{"compound": "Mg3NBi", "space_group": "Pm-3m", "method": "sX-LDA", "calculated band gap [eV]": 0.76}
{"compound": "monoclinic SnHfSi₂O₈", "space_group": "#10", "system": "on the lattice of SnGeSi2O8", "method": "DFT-HSE06", "calculated band gap [eV]": 3.96}
{"compound": "rhombohedral AuIrS₂", "space_group": "#166", "system": "-2% uniaxial strain along [0001]", "method": "DFT-r2SCAN", "calculated band gap [eV]": 1.31}
{"compound": "monoclinic GaAl₂N₂As", "space_group": "#4", "method": "DD-r2SCANH", "calculated band gap [eV]": 3.46}
{"compound": "rhombohedral ScZn₃AlO₆", "space_group": "#160", "method": "evGW0@PBEsol", "calculated band gap [eV]": 4.30}
{"compound": "cubic Pd₃RuSi₈", "space_group": "#221", "method": "DFT-HSE06", "calculated band gap [eV]": 0.00}
{"compound": "tetragonal PdZnIn₄", "space_group": "#123", "method": "N12", "calculated band gap [eV]": 0.00}
{"compound": "rhombohedral Sc₂SiTe", "space_group": "#160", "method": "DFT-r2SCAN", "calculated band gap [eV]": 0.00}
{"compound": "tetragonal CuIn₃Sb₂Te₂", "space_group": "#115", "method": "rev-vdW-DF2", "calculated band gap [eV]": 0.00}
{"compound": "chalcopyrite CdSnP2", "space_group": "I-42d", "method": "DFT-HSE06", "calculated band gap [eV]": 1.18, "expt.": "band gap 1.17 eV (chalcopyrite, direct, lowest interband transition A)"}
{"compound": "rhombohedral CdZn₄S₃Se₂", "space_group": "#160", "method": "DFT-HSE06", "calculated band gap [eV]": 2.31}
{"compound": "AlInGa2S4Se2", "space_group": "P1", "system": "+1.6% uniaxial strain along [010]", "method": "DD-RSH-CAM", "calculated band gap [eV]": 2.10}